Formula & Symmetry & Case & Functional & Remark & Result \\
\hline
FeAl & Pm-3m & mode I cleavage on (100), cleaved across a 1.42 Å interlayer gap, one face Fe-terminated and the other Al-terminated, surface reconstruction in a 5.68 Å × 5.68 Å supercell & r²SCAN & not checked against measurements; a lower, probably false magnetic state was set aside & relaxed work of separation (both faces together, for the lowest structure found in r2SCAN) 5.60 J/m² \\
H-terminated Si(110) (apart from the reaction site) & - & band of the Si-Cl stretch of Cl bonded to Si (2 modes per cell) at the reacting site after the step SiH2Cl2(g) → SiH2Cl* + Cl* (at two bonded surface atoms (bare Si and bare Ge)), 1.3 nm² per periodic cell & r2SCAN+rVV10 & the product may have lower forms & harmonic wavenumber (intensity-weighted mean) 529 cm-1; harmonic wavenumber with D in place of H 524 cm-1 \\
Al2O3 on InGa3Zn2O8 (both amorphous) & - & Zn atom (bonded to 4 O at 2.00 to 2.05 Å; bonded to the added O; 5.9 Å into the amorphous InGa3Zn2O8 from the interface) at interstitial O (charge -2; 6.5 Å into the amorphous InGa3Zn2O8 from the interface) in a stack & HSE & one small model of the interface; includes a wider rearrangement of the stack; atoms move off their sites & intrinsic-atomic-orbital (IAO) charge of Zn (ground state) 1.53 e \\
reaction AlH2(iPr-amd)* → AlH(iPr-amd)* + H* on Al-terminated Ni2Al3(10-11) & - & iPr-amd: N,N'-diisopropylacetamidinate & rev-vdW-DF2 & this method missed its lab check & activation barrier from the adsorbed reactant 0.47 eV; energy of the transition state relative to the gas-phase reactant -1.66 eV \\
α-quartz SiO2 & P3221 & Ga on Si's site next to Zr on Si's site, charge 0, spin 1/2, about C1 symmetry, nucleus: Si with 4 O at 1.60 to 1.62 Å, 4.18 Å from the atom with the most spin & HSE & HSE06, which gave the structure, may spread the hole too far & net spin on the atom (in its Voronoi cell) 0.000 electrons \\
Pt(111) with subsurface interstitial S & - & S: 2.1 at./nm², strongest-binding site ≤ 2.15 Å deep & r2SCAN+rVV10 on rescaled rev-vdW-DF2 geometries & the same calculation in rev-vdW-DF2 missed its lab check on pure metals & absorption energy (S taken from gaseous H2S minus H2, negative if exothermic) 0.67 eV; energy relative to S on the surface 2.83 eV \\
MoOCl4(ads) → MoOCl3(ads) + Cl(ads) on Mo(321) at a CO precoverage of 7.2 nm⁻² & - & slab cell with a surface area of 1.11 nm² & optB88-vdW//rev-vdW-DF2 & the same calculation in rev-vdW-DF2 missed its lab check on clean surfaces' barriers; the layer rearranges into a higher form than its reference, and a lower one may exist; any barrier to entering the layer is left out & energy of the transition state relative to the gas-phase reactant -4.26 eV \\
HfZrO4 & Pc & La–Mg complex (LaHf–MgHf), polar orthorhombic phase, Hf and Zr in alternate (001) planes, charge 0, spin 1/2, about C1 symmetry, nucleus: Zr with 7 O at 2.04 to 2.30 Å, 2.1 Å from the atom with the most spin & PBEsol on HSE06 geometries & a lower, rearranged state exists; the isotropic part is numerically unsure by about 3 MHz; the isotropic part lacks core polarization & isotropic ⁹¹Zr hyperfine coupling a 7.42 MHz \\
layered hexagonal (held flat) GaN with Mg on 18.8% of the cation sites and compensating vacancies on 6.25% of the N sites & - & stress-free, one quasi-random Ga39Mg9N45 cell & HSE06 on r2SCAN+rVV10 geometries & this method missed its lab check; a structure wasn't relaxed in its final electronic state; a structure has almost no gap, so the k-mesh may be too coarse & calculated band gap (counting any defect levels) 0.25 eV \\
transition state of the gas-phase silylation Co(acac)2 + Si2H6 → Co(SiH3)(acac) + SiH3OC(CH3)(CHC(CH3)(O)) & - & quartet path; acac: acetylacetonate & ωB97X-D3(BJ) & - & magnitude of the imaginary frequency 174 cm-1; Co-Si distance (additional bond between the two reactants) 2.70 Å; Co-Si Mayer bond order (additional bond between the two reactants) 0.27; total Hirshfeld charge on the first reactant's atoms 0.15 e; net spin population on the first reactant's atoms 2.88 \\
wurtzite GaN & P6_3mc & Li–S complex (LiGa–SN), charge +1, spin 1, about Cs symmetry, nucleus: Ga with 4 N at 1.93 to 1.94 Å, 1.94 Å from the atom with the most spin, mean of 4 alike & HSE & the isotropic part lacks core polarization & isotropic ⁶⁹Ga hyperfine coupling a -51.0 MHz; axial ⁶⁹Ga hyperfine coupling b (A∥ = a + 2b) 0.50 MHz \\
gaseous Si(OEt)2 & - & name: diethoxosilicon & binary-encounter-Bethe (BEB) theory on G0W0 levels//ωB97X-D3(BJ) & not checked against measurements & total electron-impact ionization cross section at 70 eV 18.2 Å²; total electron-impact ionization cross section at 100 eV 17.8 Å²; total electron-impact ionization cross section at 200 eV 14.3 Å²; total electron-impact ionization cross section at 500 eV 8.45 Å²; total electron-impact ionization cross section at 1000 eV 5.13 Å² \\